First-principles data

r²SCAN run on BeZn4SeTe4 in Imm2, +0.75% biaxial strain in the (001) plane finished: unit cell dimension a = 4.223 angstrom, b lattice parameter = 21.25 angstrom, length of lattice vector c = 5.859 angstrom, crystal density = 5.432 g/cm^3, average distance from each atom to its closest neighbor = 2.517 angstrom, shortest bond length from Te to its first coordination sphere = 2.456 angstrom
MACE-MPA-0 (machine-learned potential) run on rhombohedral PtNi3O6 (platinum nickel oxide) in R3, no. 146, under biaxial strain of +3% in the (0001) plane finished: volume per atom = 10.6 Å³ per atom
HSE06 run on CaRhCoP2 in I-4m2 finished: volume per atom = 15.0 Å³ per atom
PBEsol run on monoclinic MgZn2CdTe2Se2 in Pm, no. 6 finished: volume per atom = 27.6 Å³ per atom
r2SCAN+rVV10 run on trigonal BaSr2NiSi2O8 in P-3m1, no. 164 finished: volume per atom = 12.9 Å³ per atom
HSE06 run on tetragonal intermetallic YRuIrGa2 in I-4m2, no. 119 finished: computed VBM–CBM gap = 0.00 eV
PBEsol run on rhombohedral LiAuF2 (lithium gold fluoride) in R-3m, no. 166 finished: volume per atom = 11.8 Å³ per atom
rSCAN run on Si2Se3O in C2 (remark: doubtful: it includes the strain energy of another functional's geometry) finished: ΔHf = -1.03 eV per atom
r²SCAN run on rhombohedral KRhSe2 (potassium rhodium selenide) in R3m, no. 160, under biaxial strain of +1.5% in the (0001) plane finished: E_strain = 4.215 meV per atom, ⟨σ∥⟩ (tension positive) = 1.926 GPa
TM run on KGaSnS4 in I-4, +1.5% biaxial strain in the (001) plane, other dimensions held finished: computed VBM–CBM gap = 2.61 eV [measured: unstrained KGaSnS4 (cubic, Pa-3): band gap 2.1 eV]
rev-vdW-DF2 run on HfSnSe2Te2 in P-3m1, -3.6% uniaxial strain along [0001] (remark: without LO-TO splitting) finished: highest phonon wavenumber at q = 0 (without LO–TO splitting) = 230 cm-1
WC run on NaMnSb in P4/nmm, -1.5% uniaxial strain along [100] finished: magnetic moment = 0.00 μB per atom
LDA run on ZnSe in P63/mmc finished: computed VBM–CBM gap = 0.00 eV [measured: ZnSe (F-43m): band gap 2.7 eV (p-type)]
PET-OMat-S (machine-learned potential) run on tetragonal ScSbSe in I4/mmm, no. 139, cell parameters taken from ScAsSe (remark: without LO-TO splitting) finished: highest phonon wavenumber at q = 0 (without LO–TO splitting) = 271 cm-1
r2SCAN+D3(BJ)-ATM run on triclinic InPOTeSe2 in P1, no. 1 finished: direction-averaged hole mass mh (harmonic mean) = 0.961 m0
PBEsol run on orthorhombic La2Ag3Si (lanthanum silver silicide) in Pmm2, no. 25 finished: ΔHf = -0.39 eV per atom